crystal & case & functional & remark & greatest force pulling the departing fragment back [eV/Å] & rise of the departing fragment at the greatest force [Å] \\
\hline
α-quartz SiO2(0001) with 9.7 F per nm² & recoil ejection of SiF2 from the surface, kick along the outward normal to the group SiF2 as a whole, which has 2 Si-O bonds to the surface and whose Si lies 1.29 Å below the highest atom, 1.44 nm² cell at 0 K, one trajectory after a recoil of 17.83 eV, the departing fragment being the kicked atoms with any ligands that hung on them, less any that have broken away & r2SCAN molecular dynamics & may be off, as the trajectory didn't conserve energy well & 9.44 & 1.14 \\